| formula | symmetry | functional | remark | InBi<sub>2</sub>–InSb<sub>2</sub> mixing energy (P6/mmm endmembers as reference) [meV/atom] |
|---|---|---|---|---|
| hexagonal InBiSb | P6<sub>3</sub>/mmc | r2SCAN | doubtful: the cell and its end members may not have kept one structure | -2.129 |
| In2Bi3Sb | P-6m2 | PET-OMat-S (machine-learned potential) | doubtful: the cell and its end members may not have kept one structure | 4.954 |